Computed values

Task: estimate the DD-RSH-CAM result for As-site Rh (RhAs) in monoclinic arsenic triselenide (space group C2/m, #12) (at the 4i position with 6 Se nearest neighbours at 2.68 Å on average) (remark: this charge state isn't settled).
Answer: Rh–Se nearest-neighbour bond length for charge 0 2.47 Å, rhodium displacement from the lattice site in the 0 charge state 0.18 Å, Rh–Se nearest-neighbour bond length for charge -2 2.48 Å and rhodium displacement from the lattice site in the -2 charge state 0.23 Å